* CsCl-type TiCo: r2SCAN+rVV10 cohesive energy 5.36 eV per atom
* K₃Ta₂AsS₁₁ (space group Cc, monoclinic): B3LYP (remark: it relaxed far from the starting structure) energy of formation -1.0 eV per atom